An O atom (bonded to 2 In and 1 Ga; 3.26 Å from the defect) at an O vacancy (charge +2; the missing O was bonded to 2 In and 1 Ga; nearest metals Ga at 2.1 Å, In at 2.5 Å, In at 2.7 Å, In at 3.1 Å and In at 3.2 Å) in amorphous ternary oxide containing indium and gallium in a mole ratio of 3 to 1 was studied in r2SCAN meta-GGA (remark: not checked against measurements; a learned potential made the glass; without the cell's charged background, about 0.2 eV higher per unit of positive charge; with the core hole its sign may differ), where its initial-state O 1s core-level binding energy shift relative to the O average in the defect-free film equals -0.22 eV and its O 1s binding energy shift without final-state effects, relative to the same atom in the absence of the defect equals 0.12 eV.

the gas-phase dissociative electron attachment e⁻ + TiCl3(O2CH) → TiCl2(O2CH)⁻ + Cl was studied in CCSD(T)//ωB97X-D3(BJ) (remark: not checked against measurements; a large triples correction), where its thermodynamic threshold energy at 0 K equals 1.92 eV.

Within HSE06 on r2SCAN geometries, crystalline GaAs (F-43m) containing 6.25 Hf_Ga impurities per hundred Ga sites (1.4×10²¹ cm⁻³) (periodic array of neutral dopants, at the undoped r2SCAN lattice, no spin-orbit coupling) (remark: not checked against measurements) is found to have a mean energy of the fourth-lowest majority-spin Hf d level in the conduction band (above the valence band edge) of 2.69 eV, a bottom of the fourth-lowest majority-spin Hf d level in the conduction band (above the valence band edge) of 2.68 eV, a top of the fourth-lowest majority-spin Hf d level in the conduction band (above the valence band edge) of 2.73 eV, a filling of the fourth-lowest majority-spin Hf d level in the conduction band of 0.0 % and a share on Hf of the fourth-lowest majority-spin Hf d level in the conduction band of 32 %.

Within ωB97X-D3(BJ), the transition state of the gas-phase abstraction Mo((CH3)3CN)2(N(CH3)2)2 + CH3 → Mo((CH3)3CN)2(CH3NCH2)(N(CH3)2) + CH4 (doublet path) is found to have an unsigned imaginary frequency ν_i of 1445 cm⁻¹, a sum of Hirshfeld charges on the atoms of the first reactant of 0.05 e and an integrated spin density on the atoms of reactant 1 of 0.44.

Ar at the bcc Mo Σ3(110) twist grain boundary (one solute atom per 0.84 nm²) was studied in r2SCAN meta-GGA (remark: this method missed its lab check), where its segregation energy at the preferred site with respect to the substitutional position in bulk Mo (negative = exothermic) equals -0.66 eV.

InAlP2 (P-4m2) with 6.25% Si substitution for P (1.4×10²¹ cm⁻³) (ordered alloy, periodic array of neutral dopants, at the undoped r2SCAN lattice, no spin-orbit coupling) was studied in LAK on r2SCAN geometries (remark: the same calculation in HSE06 missed its lab check), where its calculated ΔE_g (undoped host, same hole density, jellium background) equals 0.048 eV, its optical effective mass m*_opt of the dopant-free host with as many holes and a uniform neutralizing background equals 0.740 mₑ and its unscreened free-carrier plasma energy of the dopant-free host under p-type jellium doping to the same carrier concentration equals 1.59 eV.

The etch step (*Ge)2GeF2 → the surface without it + GeF2(g) (GeF2 leaving; once the site has reacted with 1 HF) on H-covered Ge(111) with one adatom bound to each topmost Ge (1.25 nm² cell) was studied in r2SCAN+rVV10 (remark: the saddle covers only part of the step; the saddle may be that of another motion), where its μ_⊥(TS) − μ_⊥(initial surface) per cell, positive toward the vacuum equals -0.03 e Å.

Within r2SCAN meta-GGA, an O atom (bonded to 3 In; 2.67 Å from the defect) at an O vacancy holding one H (charge -1; as H on metal; the missing O was bonded to 4 In; nearest metals In at 2.1 Å, In at 2.1 Å, In at 2.5 Å, In at 2.6 Å and In at 2.8 Å) in In-Ga-Zn oxide (amorphous, 3:1:1 metal atomic ratio) (remark: not checked against measurements; a learned potential made the glass; it may ionize in a larger cell; metals trap two of the electrons, and in HSE06 such forms are almost never as stable as charge +1; without the cell's charged background, about 0.2 eV higher per unit of positive charge; with the core hole its sign may differ) is found to have an initial-state O 1s core-level binding energy shift relative to the O average in the defect-free film of -0.87 eV and an O 1s binding energy shift without final-state effects, relative to the same atom in the absence of the defect of 0.05 eV.

Within r2SCAN+rVV10, a metal-ferroelectric-metal stack of (111)-oriented Pca2_1 Hf0.5Zr0.5O2 and Pt(111) electrodes at zero bias (6 cation planes thick, ordered alloy, fcc Pt strained to fit the film, abrupt single-domain model, polarization counted from cubic fluorite, with 1/2 O removed for each outermost cation at its top interface) (remark: not checked against measurements; an electrode reconstructed; such voltages were far off in lab checks, mostly with the wrong sign) is found to have a built-in bias from the top-minus-bottom electron barrier difference at zero electric displacement of -0.23 V.

The etch step (*Si)3SiCl + H(g) → (*Si)2SiHCl + *Si• (H• breaking the Si-Si back bond) on Si(111), with one Cl on each top Si atom (1.15 nm² cell) was studied in HSE06-D3(BJ)//r2SCAN+rVV10 with a ωB97M-V cluster correction (remark: not checked against measurements), where its adsorption energy E_ads prior to reaction, with negative values for exothermic adsorption equals 0.02 eV and its reaction energy with the separated reactants as the zero of energy equals -0.54 eV.

Within HISS, Al incorporated on the Zn sublattice adjacent to Li incorporated on the Zn sublattice in IGZO (P2/m, monoclinic) (with its cations ordered, net spin 1 μB at charge +1 and 0 μB at charge 0) (remark: such values missed their lab check) is found to have an effective phonon energy at charge +1, +1/0 configuration coordinate of 26 meV, a structural relaxation energy of the q = 0 state from the atomic positions of the q = +1 state of 1.62 eV, a S (q = 0, from the q = +1 geometry) of 47, an effective phonon energy at charge 0, +1/0 configuration coordinate of 32 meV and a PL FWHM (0 K, electron capture, initial charge +1) of 0.49 eV.

Within DFT (PBEsol), randomly placed F atoms on Si sites in titanium disilicide (Fddd, orthorhombic) (11.9 per 100 lattice sites, or 18% of the Si sites) (remark: the lattice partly rebuilt itself on relaxing) is found to have a crystal density of 4.00 g/cm3 and a volume change relative to the perfect crystal with the same number of lattice sites (uncertainty at least 0.5 percentage points) of 1.3 %.

Within DD-PBE0 on HSE06 geometries, S incorporated on the O sublattice adjacent to Zr incorporated on the Hf sublattice in baddeleyite-type hafnium oxide (charge +1, spin 1/2, on the O site with 3 Hf at a mean 2.08 Å, about C1 symmetry, nucleus: Hf with 6 O at 2.05 to 2.25 Å and 1 S at 2.43 Å, 2.43 Å from the atom with the most spin) (remark: this charge is never the stable one) is found to have a net spin within the atom's Voronoi cell of 0.012 electrons.

the Mo3Si(110) surface reaction SiH2Cl2* → SiH2Cl* + Cl* (Si-terminated slab, 8.9 at./nm² of preadsorbed Si) (1.35 nm² cell) was studied in rev-vdW-DF2 (remark: this method missed its lab check on clean surfaces' barriers; it binds differently on the clean surface), where its ΔE_a,app (covered − clean), with gas-phase reference states equals 1.43 eV.

A surface Al atom (bonded to F and 3 N; 1.7 Å below the adsorbate-free surface's top heavy atom; one of 3 alike) beside intact adsorbed ZnEt2 on F/AlN(0001) at θ = 0.75 F per surface Al (coverage 1.00 per nm²) was studied in r2SCAN ΔSCF on r2SCAN+rVV10 geometries (remark: its lab check passed, but had no case like this; the slab has an unscreened polarization field; at best metastable, as a reacted form is lower; a bond of the surface opens), where its final-state component of the Al 2p3/2 CLS (referenced to the substrate line) equals 0.40 eV.

F incorporated on the O sublattice adjacent to Y incorporated on the Zr sublattice in zircon (ZrSiO4) (charge 0, atom: F with 1 Si at 1.66 Å, 1 Y at 2.33 Å and 1 Zr at 2.49 Å, part of the defect) was studied in HSE06 ΔSCF on r2SCAN geometries (remark: such values missed their lab check, which had only other elements), where its F 1s core-level shift with respect to F_O in the +1 charge state equals -0.32 eV.

Within r2SCAN+rVV10, a free-standing (100) slab of polar orthorhombic (Pca21) ZrO2 with 6 cation layers (polar axis c, 1×2 cell, bare, doped with 1 Mg for Zr and 1 O vacancy per 51 Å² cell, dopants in the second cation layer) (remark: not checked against measurements; the k-mesh can miss a band edge) is found to have an ionisation energy I for the face near the dopant sites of 7.78 eV, an IE (face away from the dopants) of 7.59 eV, a dopant-side electron affinity of 3.77 eV, an EA (far face) of 3.58 eV and a calculated band gap (counting any surface states) of 4.01 eV.

the reaction O2* → 2 O* on Rh(111) precovered with 3.0 PF3 per nm² (1.01 nm² cell) was studied in harmonic transition-state theory on r2SCAN+rVV10//rev-vdW-DF2 (remark: the same calculation in rev-vdW-DF2 missed its lab check on clean surfaces' barriers; the slab's lower magnetic state isn't used), where its lg(k_fwd/s⁻¹) at 200 °C equals 11.5, its lg(k_fwd/s⁻¹) at 300 °C equals 11.8, its lg(k_fwd/s⁻¹) at 400 °C equals 12.0 and its 300 °C reverse rate constant per site at unit coverages, log10(k/s⁻¹) equals -12.3.

An O atom (bonded to 1 In and 2 Ga; to 2 In and 2 Ga without the defect; 2.19 Å from the defect) at an O vacancy (charge +2; the missing O was bonded to 2 Ga and 1 Zn; nearest metals Ga at 2.0 Å, Ga at 2.3 Å, Ga at 2.6 Å, Zn at 2.7 Å and In at 3.4 Å) in In-Ga-Zn oxide (amorphous, 1:4:1 metal atomic ratio) was studied in HSE06 on r2SCAN geometries (remark: such values missed their lab check; a learned potential made the glass; includes a lasting rearrangement of the glass), where its C_Q(¹⁷O) equals 6.03 MHz.

β-Ga2O3 (C2/m) with Ti on 1.67% of the Ga sites (6.3×10²⁰ cm⁻³) (periodic array of neutral dopants, site beside 6 O, at the undoped r2SCAN lattice, no spin-orbit coupling) was studied in LAK on r2SCAN geometries (remark: not checked against measurements; dopant states pin the Fermi level, so the carrier count is an estimate), where its electron–dopant scattering potential (rms matrix element × cell volume) for states 0.56 Å⁻¹ apart and 0.92 eV from the band edge equals 37 eV Å³.

Within HSE06 on r2SCAN geometries, an O atom (bonded to 4 In; 3.05 Å from the defect) at interstitial H (charge -1; as H on metal; nearest metals In at 1.7 Å, In at 3.1 Å, In at 3.1 Å, In at 3.2 Å and In at 3.5 Å) in amorphous In2O3 (a-In2O3) (remark: such values missed their lab check; a learned potential made the glass; usually not the lowest form at this charge; includes a lasting rearrangement of the glass) is found to have a C_Q(¹⁷O) of 2.53 MHz.

Within ωB97M-V/SMD//B3LYP-D4, Ge–H cleavage of GeH2(GeH3)-H by NH2O⁻ (germanium cluster model, aqueous) (3 further explicit waters, etchant at 1 mol/L, associative path) (remark: this method missed its lab check; the change with temperature is unreliable; ωB97M-V's barriers for Ge and SiGe are far above those from measured etch rates) is found to have an activation free energy at 80 °C (largest rise from the reactants or any earlier minimum) of 128.8 kJ/mol and a log10 of the Eyring rate constant per bond (s⁻¹) at 80 °C and 1 M etchant of -6.2.

CoCp(CO)2 adsorbed on Si-terminated CoSi2(111) precovered with 6.1 I per nm² (1.49 nm² cell) was studied in optB88-vdW//rev-vdW-DF2 (remark: the same calculation in rev-vdW-DF2 missed its lab check on clean surfaces; the search may have missed a lower arrangement of the layer; it binds differently on the clean surface), where its ΔE_ads relative to the clean surface (positive = weaker adsorption) equals 0.65 eV.

Be incorporated on the C sublattice in 4H-silicon carbide (P63mc, hexagonal) (4H polytype, charge +1, spin 3/2, on the quasi-cubic site of C, about C3v symmetry, nucleus: C with 4 Si at 1.87 to 1.89 Å, 3.17 Å from the atom with the most spin, mean of 3 alike) was studied in DD-PBE0 on HSE06 geometries (remark: this charge is never the stable one), where its isotropic ¹³C hyperfine coupling constant equals 4.71 MHz, its ¹³C anisotropic hyperfine parameter b (A∥ = a + 2b) equals 1.94 MHz and its net spin within the atom's Voronoi cell equals 0.055 electrons.